AgPdZrMg [F$\bar{4}$3m], neutral Mg-site vacancy, 32-atom supercell by MS-PBEl → DOS near E$_F$ (about ±0.4 eV) 0.664 states/eV per atom
CuAg$_2$SiS$_4$ [I$\bar{4}$], Al substitutional on Si, 1 in every 4 substituted by r²SCAN → ΔE$_{sub}$ -0.3 eV
TiWO$_4$ [I$\bar{4}$m2], N substitutional on O (next to 2 Ti and 1 W), N doping level: 12.5% by r²SCAN (remark: doubtful: the cells may differ in a second way, such as a distortion that only some of them made, so their differences needn't come from the stated change) → DOS near E$_F$ (about ±0.4 eV) 0.153 states/eV per atom
BaNiSi [P4/nmm] by MACE-MPA-0 (machine-learned potential) → lowest q = 0 optical phonon frequency ν$_{opt}$ (minus sign if imaginary) 31.06 cm-1
InSbGeTe$_4$ [R3m], neutral Sb-on-Te antisite defect (next to 3 Ge and 3 Sb), 28-atom supercell by HSE06 → calculated largest energy gap near the Fermi level 0.365 eV, calculated energy gap between occupied and unoccupied states 0.000 eV
W$_3$TaS$_8$ [Imm2], P substitutional on S (site 4 of 4), 1 in every 16 substituted by r2SCAN+D3(BJ) → cell length a 3.210 Å, lattice constant b 24.51 Å, c-axis lattice parameter 5.570 Å, ⟨d⟩ from the doped site to its 3 NNs 2.423 Å, relative variation of the volume per atom -0.057 %
RbMg4Sb3 [P4/mmm], neutral Sb vacancy (8-fold site), 32-atom cell, from the pure elements by SevenNet-0 (machine-learned potential) → formation energy 2.1 eV
(111) Pt$_3$Tm surface [Pm$\bar{3}$m], t$_{film}$ = 4.7 Å by PBEsol → average distance from each atom to its closest neighbor 2.750 Å, distance between the top and bottom atomic planes of the slab 2.980 Å, minimum atomic pair distance r$_{min}$ 2.703 Å
(001) In$_2$NaI$_3$ surface [Immm], t$_{film}$ = 7.2 Å by PBEsol → electron affinity (EA) 3.6 eV
NiPt$_3$Co$_2$ [P$\bar{3}$m1] by PBEsol → incompressibility 252 GPa
(11$\bar{2}$0) Y$_4$LaSe$_5$ surface [R$\bar{3}$m], t$_{film}$ = 4.0 Å by PET-OMAD-S (machine-learned potential) → surface energy per unit area 0.9 J m-2
(11$\bar{2}$0) CoSrSeO$_6$ surface [P312], t$_{film}$ = 4.9 Å by HISS (remark: doubtful: this k-mesh is coarse for a metal) → electron affinity (EA) 4.9 eV
BiSbOS$_2$ [Cmc2$_1$] by mBJ → absorption edge at α = 10 μm⁻¹ 2.521 eV, 589 nm reflectivity 31.10 %, RI at 589 nm 3.516, Im(ñ) at 589 nm 0.138, RI at 193 nm 1.329, Im(ñ) at 193 nm 2.106
ordered ZnSn$_{0.5}$Ge$_{0.5}$As$_2$ [I$\bar{4}$] by r²SCAN → incompressibility 67 GPa
CuCo$_3$Mg$_2$O$_8$ [R3m], Ir substitutional on Co, 1 in every 6 substituted by r²SCAN → cell spin magnetic moment 4 μ_B, largest single-site spin moment (m$_{max}$) 0.570 μ_B
(110) MoCsO$_3$ surface [P2$_1$/m], t$_{film}$ = 8.0 Å by r²SCAN → electron affinity (EA) 2.1 eV
PdPt$_{14}$Mn [P4/mmm], neutral Pt-site vacancy (site 3 of 5), 32-atom host supercell, chemical potentials taken from the elemental phases by PET-OMat-S (machine-learned potential) → formation energy 1.1 eV
(11$\bar{2}$0) lithium chloride surface [P6$_3$/mmc], t$_{film}$ = 10.6 Å by HSE06 → average distance from each atom to its closest neighbor 2.372 Å, distance between the top and bottom atomic planes of the slab 10.79 Å, minimum atomic pair distance r$_{min}$ 2.370 Å
AuAsTe [Pnma], neutral Te-site vacancy, 24-atom host supercell, chemical potentials taken from the elemental phases by HSE06 (remark: doubtful: it includes the strain energy of another functional's geometry) → formation energy 1.4 eV
Zn$_8$ScMg$_3$ [P3m1], neutral Mg-on-Zn antisite defect (site 2 of 4), 36-atom supercell by HISS → DOS near E$_F$ (about ±0.4 eV) 0.271 states/eV per atom
arsenious oxide [C2], isolated sheet, N = 2 layers by r2SCAN+D3(BJ) → conduction-band effective mass 1.72 m₀
Fe$_4$V$_3$TaP$_4$ [Pm] by r²SCAN → mean atomic volume 12 Å³ per atom
(010) manganous carbonate surface [P2/c], t$_{film}$ = 14.3 Å by MS-B86bl (remark: not the ground state) → total magnetic moment per atom 1.0 μB per atom
Ga$_3$Zn$_4$Ba$_2$Si [P$\bar{4}$m2] by PBEsol → DOS near E$_F$ (about ±0.4 eV) 0.455 states/eV per atom
(100) BiPd$_3$ surface [Pmma], t$_{film}$ = 11.7 Å by HSE06 → calculated E$_{gap}$ 0.0 eV
PtIrGe$_4$, film, in (110) orientation,, thickness of about 8 Å, with substitution of the outermost Ir by Ru by PBEsol → DOS near E$_F$ (about ±0.2 eV) 0.520 states/eV per atom
NiPdMg$_2$ [P4/mmm], Co substitutional on Ni, Co doping level: 12.5% by r2SCAN-L → DOS near E$_F$ (about ±0.4 eV) 0.431 states/eV per atom
(100) SnIn$_2$Ti$_5$ surface [I4/mmm], t$_{film}$ = 8.3 Å by HSE06 → DOS near E$_F$ (about ±0.2 eV) 0.768 states/eV per atom
Zn$_3$Cs$_2$S$_4$ [Ibam], neutral S-site vacancy, 36-atom host supercell, chemical potentials taken from the elemental phases by SevenNet-l3i5 (machine-learned potential) → formation energy 3.2 eV
ScCu5Ga7 [Cm], Al substituting for Ga (next to 4 Cu, 9 Ga and 1 Sc), 1 in 14 by SG4 (remark: doubtful: it includes the strain energy of another functional's geometry) → ΔE$_{sub}$ 0.0 eV
Mn$_2$Ca$_2$O$_2$SSe [P1] by HSE06 → calculated largest energy gap near the Fermi level 3.321 eV, calculated energy gap between occupied and unoccupied states 3.321 eV, largest single-site spin moment (m$_{max}$) 4.108 μ_B
(101) Zr$_2$N$_2$O surface [I4/mmm], t$_{film}$ = 11.3 Å by HSE06 → valence band maximum below the vacuum level 5.5 eV